When the reaction SiH2I2* → SiHI2* + H* on Si-terminated PtSi(011) (axes b < a < c) precovered with 10.1 F per nm² (1.58 nm² cell) is calculated with harmonic transition-state theory on RPBE//rev-vdW-DF2 (remark: the surface itself rearranges; the layer rearranges into a lower form than its reference; an adsorbed state may be short-lived; it may split as it lands; the layer has a lower arrangement that the search missed; counts from the reactant's rearranged layer; the top may be too high, as its layer is in a higher form than the reactant's; may include a further rebuilding of the surface; the reactant is unbound in this method, so this means little), the log10 kf(200 °C) in s⁻¹ is 0.4, the log10 kf(300 °C) in s⁻¹ is 2.4 and the log10 kf(400 °C) in s⁻¹ is 3.7.
When an O atom (bonded to 5 Zn; 3.34 Å from the defect) at interstitial H (charge +1; as a hydroxyl; nearest metals Zn at 2.3 Å, Zn at 2.4 Å, In at 2.5 Å, Zn at 2.5 Å and Zn at 2.6 Å) in amorphous In-Zn-O with In:Zn = 1:2 is calculated with HSE06 on r2SCAN geometries (remark: such values missed their lab check; a learned potential made the glass), the ¹⁷O QCC (C_Q) is 2.51 MHz.
When dissociation of adsorbed Si(CH3)3 into adsorbed Si(CH3)2 and CH3 on Al/Cu-terminated η2-CuAl(001) (axis setting b < c < a) is calculated with harmonic transition-state theory on rev-vdW-DF2 (remark: this method missed its lab check on barriers), the log10 kf(200 °C) in s⁻¹ is 3.7, the log10 kf(300 °C) in s⁻¹ is 5.3, the log10 kf(400 °C) in s⁻¹ is 6.4 and the common logarithm of the rate constant of the back reaction in s⁻¹ per site, at 300 °C and unit coverages is 4.2.
When ZnSe (F-43m) with P on 3.12% of the Se sites (6.9×10²⁰ cm⁻³) (periodic array of neutral dopants, at the undoped r2SCAN lattice, no spin-orbit coupling) is calculated with r²SCAN (remark: not checked against measurements), the depth of the Fermi level below the VBM (pristine host, same hole density, compensating jellium) is 0.143 eV.
When NH adsorbed on Al/Cu-terminated θ-CuAl2(101) is calculated with RPBE//rev-vdW-DF2 (remark: the same calculation in rev-vdW-DF2 missed its lab check), the formation energy referenced to gas-phase NH3 and H2 is -0.29 eV.
When the O-Si pair (O_{i}–Si_{Hf}) in ordered Hf0.5Zr0.5O2 (Pc) (polar orthorhombic phase, Hf and Zr in alternate (001) planes, charge -1, spin 1/2, about C1 symmetry, nucleus: Si with 6 O at 1.74 to 2.01 Å, part of the defect, 1.75 Å from the atom with the most spin) is calculated with HSE (remark: this charge is never the stable one), the spin density integrated over the atom's Voronoi cell is -0.002 electrons, the l = 0 projected spin population in the atom's PAW sphere is -0.002 electrons, the p-orbital spin population in the atom's PAW sphere is -0.003 electrons and the Nd↑ − Nd↓ in the atom's PAW sphere is 0.001 electrons.
We ran HSE on N_O near the Al2O3/Al0.25Ga0.75N(0001) interface (4.7 Å into the amorphous Al2O3 from interface 1, the Ga face, (0001), of Al0.25Ga0.75N against Al2O3, at a site bonded to 3 Al) (remark: one site in one model; includes a wider rearrangement of the stack; this method missed its lab check; includes rebonding) and found that its mass-weighted structural difference between the equilibrium geometries in charge states +2 and 0 is 11.8 amu^½ Å.
We ran r2SCAN on r2SCAN+rVV10 geometries on a C atom (bonded to H and 2 C, and to Ir of the surface; one of 3 alike) of intact adsorbed CpH on (111) surface of iridium with 25% of its fcc hollows occupied by oxygen in a 2×2 superstructure (coverage 0.98 per nm²) (remark: a bond of the surface opens) and found that its atoms-in-molecules (AIM) charge on C in the ground state is -0.12 e, its QTAIM charge of C in the presence of the core hole, including the hole's charge is -1.13 e, its screening electrons gained by the adsorbate with the core hole (Bader count, which overstates charge transfer) is 0.82 and its max–min spread in initial-state C 1s chemical shifts among like atoms is 0.50 eV.
When the aqueous Si-Si cleavage reaction between HF and the Si(SiH3)(OH)2-SiH3 cluster model of silicon (no further explicit waters, etchant at 1 mol/L, direct path with no adduct) is calculated with DLPNO-CCSD(T)/CBS//B3LYP-D4 plus ωB97M-V/SMD solvation (remark: this method missed its lab check), the free energy of the pre-reaction complex with respect to the isolated reactants at 25 °C is 6.8 kJ mol⁻¹, the ΔGTS (relative to separated reactants, Si-F formation, Si-Si cleavage, H transfer, T = 25 °C) is 168.3 kJ mol⁻¹ and the relative Gibbs energy of the post-reaction complex (25 °C, separated reactants as zero) is -131.9 kJ mol⁻¹.
When chd adsorbed on Mo(110) precovered with 2.3 (EtCp) per nm² (1.75 nm² cell, chd: 1,3-cyclohexadiene) is calculated with optB88-vdW//rev-vdW-DF2 (remark: the same calculation in rev-vdW-DF2 missed its lab check on clean surfaces), the adsorption energy, with more negative values meaning stronger binding is -0.94 eV.
We ran RPBE ΔSCF on r2SCAN+rVV10 geometries on a surface W atom (bonded to 10 W, and to O of the adsorbate; level with the adsorbate-free surface's top heavy atom; one of 2 alike) beside the adsorbed product of the step OH* → O* + H* (earlier: OH is adsorbed alone) on adsorbate-free W (110) facet (coverage 0.88 per nm²) (remark: its lab check passed, but had no case like this; the product may have lower forms) and found that its W 4f7/2 core-level binding energy (CLBE, Fermi-level reference, aligned to one measured peak) is 31.31 eV and its W 4f7/2 chemical shift referenced to the substrate's own W 4f7/2 line is -0.09 eV.
When gaseous MgCp(NEt2)⁻ (doublet, anion of: (cyclopentadienyl)(diethylamido)magnesium) is calculated with ωB97X-D3(BJ) (remark: the ion is at best metastable), the Hirshfeld partial charge on magnesium is 0.16 e, the Hirshfeld charge on the Cp ligand is -0.56 e, the Hirshfeld charge on the NEt2 ligand is -0.60 e, the net Hirshfeld spin population at the Mg site is 0.69, the Hirshfeld spin on Cp is 0.16 and the integrated Hirshfeld spin density on the diethylamido ligand is 0.15.